Calculated properties

Crystal  Space group  Case  Theory  Remark  Result
InGaZnO₄ (indium gallium zinc oxide)  P2/m  substitutional W on the In site paired with Zn on the Ga site, Ga and Zn ordered in rows, charge +1, spin 1/2, on the In site with 6 O at a mean 2.19 Å, about C1 symmetry, nucleus: W with 6 O at 1.87 to 2.07 Å, part of the defect and with the most spin  PBEsol on HSE06 geometries  -  net spin on the atom (in its Voronoi cell) 0.654 electrons
m-hafnium(IV) oxide  -  substitutional In on the Hf site paired with substitutional Zr on the Hf site, charge +1, spin 1, about C1 symmetry, nucleus: Zr with 7 O at 2.04 to 2.22 Å, part of the defect, 2.15 Å from the atom with the most spin  HSE06  -  net spin on the atom (in its Voronoi cell) -0.017 electrons; net s spin on the atom (in its PAW sphere) -0.003 electrons; net p spin on the atom (in its PAW sphere) -0.001 electrons; net d spin on the atom (in its PAW sphere) -0.013 electrons
4H-carborundum  P6₃mc  substitutional Re on the Si site, 4H polytype, charge +2, spin 1/2, on the quasi-cubic site of Si, about C1 symmetry, nucleus: Si with 4 C at 1.87 to 1.94 Å, 3.18 Å from the atom with the most spin  PBEsol on HSE06 geometries  -  net spin on the atom (in its Voronoi cell) 0.015 electrons
ordered Hf₀.₅Zr₀.₅O₂  Pc  substitutional Al on the Zr site paired with substitutional F on the O site, polar orthorhombic phase, Hf and Zr in alternate (001) planes, charge -1, spin 1/2, on the O site with 1 Hf and 2 Zr at a mean 2.11 Å, about C1 symmetry, nucleus: Zr with 7 O at 2.06 to 2.29 Å, 3.49 Å from the atom with the most spin  DD-PBE0 on HSE06 geometries  -  net spin on the atom (in its Voronoi cell) 0.058 electrons
bixbyite yttrium sesquioxide  -  substitutional Hf on the Y site, charge 0, spin 1/2, on the Y site with 6 O at a mean 2.28 Å, about C1 symmetry, nucleus: Y with 6 O at 2.24 to 2.38 Å, 3.82 Å from the atom with the most spin  r2SCAN on HSE06 geometries  -  net spin on the atom (in its Voronoi cell) 0.154 electrons
Si (elemental silicon)  -  Au on a lattice site paired with Li at an interstitial site, charge 0, spin 1, about C3v symmetry, nucleus: Si with 4 Si at 2.36 Å, 5.95 Å from the atom with the most spin, mean of 6 alike  PBEsol on HSE06 geometries  the ground state is unsure  net spin on the atom (in its Voronoi cell) 0.032 electrons
rutile SnO2  P42/mnm  Os on Sn's site, charge +1, spin 3/2, about D2h symmetry, nucleus: Sn with 6 O at 2.05 to 2.11 Å, 3.21 Å from the atom with the most spin, mean of 2 alike  r2SCAN on HSE06 geometries  -  net spin on the atom (in its Voronoi cell) 0.017 electrons
Ge (germanium)  -  Ga on a lattice site paired with S on a lattice site, at the measured lattice, charge 0, spin 1/2, about C3v symmetry, nucleus: Ge with 4 Ge at 2.45 to 2.46 Å, 3.94 Å from the atom with the most spin, mean of 6 alike  PBEsol on HSE06 geometries  the cell is far too small for this state; sensitive to the k-mesh  net spin on the atom (in its Voronoi cell) 0.014 electrons
MgO (magnesium monoxide)  -  substitutional Hg on the Mg site, charge +1, spin 1/2, about D4h symmetry, nucleus: Hg with 6 O at 2.17 to 2.29 Å, part of the defect and with the most spin  PBEsol on HSE06 geometries  -  net spin on the atom (in its Voronoi cell) 0.224 electrons
α-quartz silicon(IV) oxide  -  substitutional Ga on the Si site paired with Cu at an interstitial site, charge +1, spin 1/2, about C1 symmetry, nucleus: Ga with 4 O at 1.74 to 1.91 Å, part of the defect, 2.8 Å from the atom with the most spin  HSE06  -  net spin on the atom (in its Voronoi cell) -0.001 electrons; net s spin on the atom (in its PAW sphere) -0.001 electrons; net p spin on the atom (in its PAW sphere) -0.001 electrons; net d spin on the atom (in its PAW sphere) -0.001 electrons
wurtzite AlN  P63mc  Se on N's site, charge 0, spin 1/2, about Cs symmetry, nucleus: Al with 4 N at 1.86 to 1.90 Å, 4.96 Å from the atom with the most spin, mean of 2 alike  PBEsol on HSE06 geometries  -  net spin on the atom (in its Voronoi cell) 0.012 electrons
corundum (aluminum(III) oxide)  -  substitutional F on the O site paired with substitutional Hf on the Al site, charge +1, spin 1/2, about C1 symmetry, nucleus: Hf with 5 O at 1.99 to 2.12 Å and 1 F at 2.10 Å, part of the defect and with the most spin  PBEsol on HSE06 geometries  -  net spin on the atom (in its Voronoi cell) 0.491 electrons
HfSiO₄ (hafnium(IV) silicate)  I4₁/amd  substitutional Sb on the Hf site, charge 0, spin 1/2, about D2d symmetry, nucleus: Si with 4 O at 1.62 Å, 3.01 Å from the atom with the most spin, mean of 2 alike  HSE06  this charge is never the stable one  net spin on the atom (in its Voronoi cell) 0.004 electrons; net d spin on the atom (in its PAW sphere) 0.004 electrons
hexagonal lanthanum sesquioxide  P3̄m1  substitutional Ti on the La site, charge 0, spin 1/2, about Cs symmetry, nucleus: La with 7 O at 2.34 to 2.73 Å, 3.42 Å from the atom with the most spin, mean of 2 alike  DD-PBE0 on HSE06 geometries  -  net spin on the atom (in its Voronoi cell) 0.001 electrons
GaN (gallium mononitride)  -  substitutional Mn on the Ga site paired with a N-site vacancy, charge +3, spin 2, about Cs symmetry, nucleus: Ga with 4 N at 1.92 to 1.99 Å, 3.13 Å from the atom with the most spin, mean of 2 alike  DD-PBE0 on HSE06 geometries  -  net spin on the atom (in its Voronoi cell) 0.003 electrons
monoclinic ZrO2  P21/c  Ga on Zr's site next to Nb on Zr's site, charge -1, spin 1/2, about C1 symmetry, nucleus: Zr with 7 O at 2.06 to 2.27 Å, 3.43 Å from the atom with the most spin  HSE06  -  net spin on the atom (in its Voronoi cell) 0.006 electrons; net s spin on the atom (in its PAW sphere) 0.002 electrons; net d spin on the atom (in its PAW sphere) 0.005 electrons
zinc-blende SiGe  F-43m  Fe on Si's site, an ordered alloy, charge -1, spin 5/2, about Td symmetry, nucleus: Si with 4 Ge at 2.39 to 2.40 Å, 7.85 Å from the atom with the most spin, mean of 12 alike  HSE06  the ground state is unsure  net spin on the atom (in its Voronoi cell) 0.008 electrons; net s spin on the atom (in its PAW sphere) 0.001 electrons; net p spin on the atom (in its PAW sphere) 0.003 electrons
C  Fd-3m  Be on C's site, charge 0, spin 1, about Cs symmetry, nucleus: C with 3 C at 1.50 to 1.51 Å and 1 Be at 1.74 Å, with the most spin, mean of 2 alike  r2SCAN on HSE06 geometries  -  net spin on the atom (in its Voronoi cell) 0.312 electrons
beta-trisilicon tetranitride  -  substitutional Ge on the Si site paired with substitutional Hf on the Si site, charge -1, spin 1/2, about C1 symmetry, nucleus: Hf with 5 N at 2.00 to 2.66 Å, part of the defect and with the most spin  PBEsol on HSE06 geometries  this charge is never the stable one  net spin on the atom (in its Voronoi cell) 0.338 electrons
zinc-blende InP  F-43m  Mg on In's site next to a vacancy of P, charge +1, spin 1/2, about C3v symmetry, nucleus: In with 4 P at 2.55 to 2.59 Å, 4.03 Å from the atom with the most spin, mean of 3 alike  r2SCAN on HSE06 geometries  this charge is never the stable one  net spin on the atom (in its Voronoi cell) 0.006 electrons